Calculated properties

At the PW6B95-D3(BJ) on a saddle from the learned potential OrbMol-v2 level, VCl₄ + Si₂H₆ → V(SiH₃)Cl₃ + SiH₃Cl (silylation, gas phase) (remark: not checked against measurements; DFT didn't confirm this saddle) shows an electronic energy of the doublet transition state relative to the separated reactants of 116.9 kJ/mol.